First-principles data

Within GGA-PBEsol, a ZnPd$_{9}$Sb$_{2}$(112) slab [P4/mmm, no. 123] is found to have a surface energy γ of 1.48 J/m².
Within r²SCAN, a PdSr$_{4}$O$_{6}$(11$\bar{2}$0) slab [R$\bar{3}$c, no. 167] is found to have a surface energy γ of 0.92 J/m².
a L21 GaNi$_{2}$Sc(110) slab (no spin) was studied in r²SCAN, where its surface energy γ equals 1.49 J/m².
a Ni$_{3}$CuO$_{4}$(010) slab [Cmmm, no. 65] was studied in r2SCAN+U+rVV10, where its surface energy γ equals 1.16 J/m².